Task: estimate the r²SCAN result for a neutral Ca vacancy in CaSn2Te3 (Immm) (Ca-rich).
Answer: formation enthalpy 3.66 eV

Task: estimate the r²SCAN result for neutral V(O) in ScBiSr2O6 (P2_1/c) (O-rich).
Answer: formation enthalpy 2.75 eV

Q: What does r²SCAN+U give for neutral V(O) in AlFeLi2O4 (I-4) (O-rich)?
A: The formation enthalpy is 5.87 eV.

Q: What does r²SCAN give for neutral V(N) in Hf5CN4 (R-3m) (N-rich)?
A: The formation enthalpy is 3.34 eV.